formula; space group; method; density of electronic states g(E) within roughly 0.2 eV on either side of the Fermi level [states/eV per atom]; avg. Fermi velocity v_F [10⁵ m/s]
CaLa2Zn; P4mm; r²SCAN; 1.159; 2.889